{"formula": "ordered Al0.5Ga0.5N(11-20) surface", "sg": "P3m1", "case": "film thickness 6.3 Å", "xc": "GGA-PBEsol", "IP [eV]": 5.89}
{"formula": "CaLa2Zn(110) surface", "sg": "P4mm", "case": "film thickness 5.2 Å", "xc": "r²SCAN", "D(E) averaged from about 0.2 eV below to about 0.2 eV above E_F [states/eV per atom]": 1.165}
{"formula": "Ga2HfPd3", "sg": "P-3m1", "case": "neutral vacancy on the Ga sublattice (next to 3 Ga, 3 Hf and 8 Pd), 36-atom cell, chemical potentials of the pure elements", "xc": "r2SCAN+SOC", "ΔE_f [eV]": 1.19}
{"formula": "GeO8TiZr2", "sg": "I-4", "case": "substitutional Al impurity at the Ge site, 1 of 4 replaced", "xc": "GGA-PBEsol", "energy of substitution [eV]": -0.99}
{"formula": "La3Mg3PdPt2(10-10) surface", "sg": "P-62m", "case": "film thickness 6.6 Å", "xc": "r2SCAN+SOC", "work function Φ [eV]": 2.69}
{"formula": "CoNiTe4(010) surface", "sg": "C2/m", "case": "film thickness 7.7 Å", "xc": "r²SCAN", "work function Φ [eV]": 4.74}
{"formula": "Ca3Zn2Ge4", "sg": "C2/m", "xc": "r2SCAN+SOC", "remark": "doubtful: it includes the strain energy of another functional's geometry", "ΔE_f [eV atom⁻¹]": -0.56}
{"formula": "Cr2Ni9Sn", "sg": "P4/mmm", "case": "neutral antisite Sn on the Ni sublattice (site 1 of 4), 48-atom cell, chemical potentials of the pure elements", "xc": "SevenNet-l3i5 (machine-learned potential)", "ΔE_f [eV]": 2.11}
{"formula": "TiCuAl2", "sg": "P1", "case": "neutral Al vacancy (next to 9 Al and 3 Cu), 36-atom cell", "xc": "rev-vdW-DF2", "D(E) averaged from about 0.4 eV below to about 0.4 eV above E_F [states/eV per atom]": 0.696}
{"formula": "C5FTi6", "sg": "C2/m", "case": "substitutional O impurity at the C site (site 2 of 3), 1 of 20 replaced", "xc": "HSE06", "D(E) averaged from about 0.4 eV below to about 0.4 eV above E_F [states/eV per atom]": 0.256}
{"formula": "Mg4O7Zn3", "sg": "R-3m", "case": "substitutional Au impurity at the Zn site (site 2 of 2), 11.1% Au doping", "xc": "HSEsol", "calculated HOMO-LUMO gap [eV]": 1.776, "total magnetization of the cell [Bohr magnetons]": 1, "largest atomic spin magnetic moment [Bohr magnetons]": 0.495}
{"formula": "As4CaMg5(11-20) surface", "sg": "P-3m1", "case": "film thickness 6.4 Å", "xc": "r2SCAN+D4", "IP [eV]": 4.68}